Within RPBE//r2SCAN+rVV10, the reaction MoO2Cl2 → MoO2Cl* + Cl* (dissociative adsorption) on O-precovered W(110) (0.5 ML, 3-fold hollows, 2×1 overlayer) (1.13 nm² cell) (remark: not checked against measurements; other bonds change too) is found to have an overall reaction energy, from the separated reactants to the product of -0.40 eV.